Computed values

crystal & case & functional & O vibrational frequency (lower of two transverse modes, frozen lattice) [cm⁻¹] & O vib. freq. (fixed host, higher of 2 modes ⊥ to path) [cm⁻¹] \\
\hline
TS for inward diffusion of O at Cu(100) & O coverage 1.7 atoms/nm², between the most stable surface site and the most stable subsurface site up to 2.15 Å deep & rev-vdW-DF2 & 386 & 399 \\